{"formula": "Zr2PdSi2 (100)", "sg": "Immm", "case": "3.8 Å thick", "xc": "HSE06", "work function φ [eV]": 3.56}
{"formula": "Hf2C", "sg": "R-3m", "case": "(11-20) surface, 8.2 Å film", "xc": "r2SCAN", "work function φ [eV]": 3.28}